First-principles data

* PbZnTe2 [R3m]: SG4 harmonic average of the effective mass of holes over crystal directions 0.407 m₀